OFR2 run on Na2PdNiH6 in P-3m1, #164 finished: atomic volume = 10.3 Å³/atom
LDA (VWN) run on CdHgS2 in R3m, +0.75% biaxial strain in the (10-10) plane finished: computed bandgap = 0.00 eV
LDA run on MoCu in Pm-3m, #221 (remark: doubtful: it includes the strain energy of another functional's geometry) finished: energy relative to the Pmma phase = 262.0 meV/atom
PET-MAD-S 1.6 (machine-learned potential) run on SrMg2Au2Si2 in R-3m finished: bulk modulus K = 70 GPa
SCAN run on CaCu2VS4 in I-42m, at 3 GPa finished: density of states N(E) averaged over approximately E_F ± 0.2 eV = 0.350 states/eV per atom, spin polarisation near the Fermi level = 99.99 %, maximum local spin moment = 1.221 Bohr magnetons
PBEsol run on Ba6MoWO12 in R-3, -2% biaxial strain in the (10-10) plane (remark: doubtful) finished: CBM effective mass = 1.57 mₑ
PBEsol run on Ti2CrIr2CuGa2 in P-4m2 finished: atomic volume = 13.7 Å³/atom
HSE06+D3 run on C16H10HgN4S4 in C2, #5, -2.4% biaxial strain parallel to (001), zero out-of-plane strain finished: computed bandgap = 3.50 eV
AM05 run on FeVO4 (ferric vanadate) in C2/m, #12 (remark: not the ground state; doubtful: it includes the strain energy of another functional's geometry) finished: formation energy = -1.84 eV atom⁻¹ [measured: FeVO4 (P-1): formation enthalpy -277.72 kcal/mol (298 K)]
HSE06+D3(BJ) run on VPt3Se4Te4 in P3m1, #156, AFM stacking of FM (0001) layers finished: density of states N(E) averaged over approximately E_F ± 0.4 eV = 0.192 states/eV per atom, maximum local spin moment = 1.976 Bohr magnetons
mTASK run on MgZn4STe4 in I-4m2, #119, ε = +4.5% along [110], all other strain components zero finished: computed bandgap = 2.62 eV
evGW0@r2SCAN run on HfSi5N8 in I-4, #82 finished: computed bandgap = 5.10 eV
EAM (force field) run on Co5PtNi2 in I4/mmm finished: arithmetic mean of the Voigt and Reuss shear moduli = 62.78 GPa, E_VRH = 169.0 GPa, elastic tensor component C11 = 228.0 GPa, elastic tensor component C12 = 161.1 GPa, elastic tensor component C13 = 162.2 GPa, elastic tensor component C33 = 221.7 GPa
PET-MAD-S 1.6+D3(BJ) (machine-learned potential) run on C23H25NO4 in P-1, at 2 GPa finished: softest optical mode frequency at q = 0 (negative if unstable) = 50.17 cm^-1
SevenNet-0 (machine-learned potential) run on Pt3Cd7 in Im-3m finished: formation energy = -0.26 eV atom⁻¹
PBEsol run on TaNb2TiCo8 in P3m1 finished: transverse elastic wave velocity in the polycrystal = 3.200 km/s, Debye temperature from elastic constants = 464.1 K